Simulation summary

ωB97M-V/SMD//B3LYP-D4 with no outer waters predicts that the aqueous conversion of [Fe(C2H5NO2)(OH)(H2O)4]²⁺ (octahedral, sextet, ligand bound by 1 carboxyl O, protonated at amine N) to [Fe(C2H4NO2)(H2O)4]²⁺ (octahedral, sextet, ligand bound by 1 amine N and 1 carboxyl O) (balanced by liquid water; ligand, in any protonation state: glycinate) (remark: not checked against measurements) has a ΔG⦵ at 25 °C of 11.4 kJ mol⁻¹.
PBE0-D3(BJ)/SMD//B3LYP-D4 with no outer waters predicts that the aqueous conversion of [MoO3Cl2(H2O)]²⁻ (distorted octahedral, singlet) to [MoO3Cl2]²⁻ (trigonal bipyramidal, singlet) (balanced by liquid water) (remark: not checked against measurements) has a ΔG⦵ at 25 °C of -8.8 kJ mol⁻¹.
r²SCAN-D4/SMD//B3LYP-D4 with no outer waters gives the aqueous conversion of [NbO(C2H4NO2)(OH)2(H2O)] (distorted octahedral, singlet, ligand bound by 1 amine N and 1 carboxyl O) to [NbO(C2H5NO2)(OH)3(H2O)] (octahedral, singlet, ligand bound by 1 carboxyl O, protonated at amine N) (balanced by liquid water; ligand, in any protonation state: glycinate) (remark: not checked against measurements) a ΔG⦵ at 25 °C of 11.2 kJ mol⁻¹.
r²SCAN-D4/SMD//B3LYP-D4 with no outer waters predicts that the aqueous conversion of [Fe(C6H4O2)2(H2O)2]⁻ (distorted octahedral, sextet, ligand bound by 4 phenolic O) to [Fe(C6H4O2)(C6H5O2)(OH)(H2O)]⁻ (square pyramidal, sextet, ligand bound by 3 phenolic O, protonated at phenolic O) (balanced by liquid water; ligand, in any protonation state: catecholate) (remark: not checked against measurements) has a ΔG⦵ at 25 °C of 19.5 kJ mol⁻¹.
r²SCAN-D4/SMD//B3LYP-D4 with no outer waters gives the aqueous conversion of [Si(C3H2O4)(OH)3]⁻ (trigonal bipyramidal, singlet, ligand bound by 2 carboxyl O) to [Si(C3H2O4)(OH)3]⁻ (tetrahedral, singlet, ligand bound by 1 carboxyl O) (ligand, in any protonation state: malonate) (remark: not checked against measurements) a ΔG⦵ at 25 °C of 0.9 kJ mol⁻¹.
PBE0-D3(BJ)/SMD//B3LYP-D4 with no outer waters gives the aqueous conversion of [Y(C5H7O2)(H2O)6]²⁺ (dodecahedral, singlet, ligand bound by 2 carbonyl O) to [Y(C5H7O2)(H2O)7]²⁺ (tricapped trigonal prismatic, singlet, ligand bound by 2 carbonyl O) (balanced by liquid water; ligand, in any protonation state: acetylacetonate) (remark: not checked against measurements) a ΔG⦵ at 25 °C of 18.2 kJ mol⁻¹.
ωB97M-V/SMD//B3LYP-D4 with 12 explicit outer waters and a learned potential's vibrations predicts that the aqueous conversion of [Fe(NH3)(OH)(H2O)3]⁺ (trigonal bipyramidal, quintet) to [Fe(NH3)(OH)(H2O)4]⁺ (octahedral, quintet) (balanced by liquid water) (remark: not checked against measurements; unsure by about 10 kJ/mol) has a ΔG⦵ at 25 °C of 7.0 kJ mol⁻¹.
ωB97M-V/SMD//B3LYP-D4 with no outer waters predicts that the aqueous conversion of [Cu(CH4N2S)(H2O)3]⁺ (distorted tetrahedral, singlet, ligand bound by 1 S) to [Cu(CH4N2S)(H2O)2]⁺ (T-shaped, singlet, ligand bound by 1 S) (balanced by liquid water; ligand, in any protonation state: thiourea) (remark: not checked against measurements) has a ΔG⦵ at 25 °C of -6.6 kJ mol⁻¹.
ωB97M-V/SMD//B3LYP-D4 with no outer waters gives the aqueous conversion of [Fe(C3H4N2)(H2O)5]²⁺ (octahedral, quintet, ligand bound by 1 ring N, protonated at ring N) to [Fe(C3H4N2)(H2O)4]²⁺ (trigonal bipyramidal, quintet, ligand bound by 1 ring N, protonated at ring N) (balanced by liquid water; ligand, in any protonation state: pyrazole) (remark: not checked against measurements) a ΔG⦵ at 25 °C of 14.0 kJ mol⁻¹.
ωB97M-V/SMD//B3LYP-D4 with 12 explicit outer waters and a learned potential's vibrations gives the aqueous conversion of [VO2Cl2]⁻ (tetrahedral, singlet) to [VO2Cl2(H2O)2]⁻ (octahedral, singlet) (balanced by liquid water) (remark: not checked against measurements; unsure by about 10 kJ/mol) a ΔG⦵ at 25 °C of 10.0 kJ mol⁻¹.
PBE0-D3(BJ)/SMD//B3LYP-D4 with no outer waters predicts that the aqueous conversion of [TiF4(H2O)2]⁻ (octahedral, doublet) to [TiF4(H2O)]⁻ (trigonal bipyramidal, doublet) (balanced by liquid water) (remark: not checked against measurements) has a ΔG⦵ at 25 °C of 6.2 kJ mol⁻¹.
ωB97M-V/SMD//B3LYP-D4 with no outer waters predicts that the aqueous conversion of [Zn(CHO2)(H2O)5]⁺ (octahedral, singlet, ligand bound by 1 carboxyl O) to [Zn(CHO2)(H2O)3]⁺ (trigonal bipyramidal, singlet, ligand bound by 2 carboxyl O) (balanced by liquid water; ligand, in any protonation state: formate) (remark: not checked against measurements) has a ΔG⦵ at 25 °C of 10.2 kJ mol⁻¹.